DFT results

adsorbed TaF₅ on a fluorinated α-Al₂O₃ (0001) surface carrying 15.3 bridging F atoms per nm², adsorbed as the whole molecule, 0.73 per square nanometre / r²SCAN+rVV10 (remark: not checked against measurements; counts from the monomer, though the vapour can be largely dimers) / adsorption energy (negative if bound) -0.37 eV
HfCl4 adsorbed on Si(111), with one Cl on each top Si atom, coverage 0.87 per nm², intact / RPBE-D3//r²SCAN+rVV10 (remark: not checked against measurements) / adsorption energy (negative if bound) -0.31 eV
Si₂Cl₆ on low-cristobalite SiO₂(101) with OSiMe3 and OH densities of 2.4 and 2.4 per nm², respectively, adsorbed as the whole molecule, 0.61 per square nanometre / rev-vdW-DF2//r²SCAN+rVV10 (remark: not checked against measurements; distant slab atoms move, so it may depend on the cell's size; one of several forms of this termination) / adsorption energy (negative if bound) -0.45 eV
OH adsorbed on fluorinated monoclinic HfO2(001), with 7.6 bridging F per nm², coverage 0.95 per nm², intact / r²SCAN+rVV10 (remark: not checked against measurements; one of several forms of this termination; the surface is metastable, as it has a lower form) / adsorption energy (negative if bound) -1.39 eV